r²SCAN run on cubic Fe2SnGe (Fm-3m, cubic) finished: formation enthalpy = 0.54 eV atom⁻¹
GW (G0W0 from HSE06) run on orthorhombic Sr2MgP2 (Cmc2_1, orthorhombic) finished: calculated energy gap = 2.31 eV
r²SCAN run on IrAg2Co3 (P2/m) finished: net spin moment = 1.14 Bohr magnetons per atom
PBEsol run on monoclinic CuHg2AlTe4 (Cm, monoclinic) finished: cell volume per atom = 30.4 A^3/atom